Simulation summary

1. LaPd2Al3 in P6/mmm: r²SCAN phonon free energy F_ph(50 K) 32 meV atom⁻¹, phonon free energy F_ph(100 K) 28 meV atom⁻¹, phonon free energy F_ph(200 K) 10 meV atom⁻¹, phonon free energy F_ph(298 K) -20 meV atom⁻¹, phonon free energy F_ph(600 K) -153 meV atom⁻¹, phonon free energy F_ph(1000 K) -388 meV atom⁻¹
2. RhSi in P21/c, holes: r2SCAN with spin–orbit coupling (remark: The undoped crystal's own electrons and holes change the coefficient by 10 μV/K or more up to 10²⁰ per cm³ at 300 K, up to 10²¹ at 600 K and up to 10²¹ at 900 K, and the second set's often at heavier doping and lower temperature too. Those values, of which some even have their sign reversed, hang on the overlap, and on giving electrons and holes the same relaxation time. HSE06 gives these bands no gap) peak relaxation-time-normalized power factor at room temperature 1.7 ×10¹⁰ W/(m K² s), peak relaxation-time-normalized power factor at 600 K 4.6 ×10¹⁰ W/(m K² s), peak relaxation-time-normalized power factor at 900 K 6.6 ×10¹⁰ W/(m K² s)